DFT results

Formula & Theory & Remark & Interlayer mass-transport rate per path, exchange mechanism, downward, at 25 °C [s⁻¹] & Interlayer mass-transport rate per path, exchange mechanism, downward, at 100 °C [s⁻¹] & Interlayer mass-transport rate per path, exchange mechanism, downward, at 250 °C [s⁻¹] & Interlayer mass-transport rate per path, exchange mechanism, downward, at 400 °C [s⁻¹] \\
\hline
isolated Ru atom adsorbed at the B-type ledge of Ag(111) (triangular microfacet geometry) & transition-state theory on r2SCAN+rVV10 & this method missed its lab check on barriers; the adatom is metastable, as it's lower once it enters or rearranges the surface; the prefactor is assumed, and may be tenfold off; only a scale, as the barrier is under 3 kT & 5.8e+11 & 7.2e+11 & 9.1e+11 & 1e+12 \\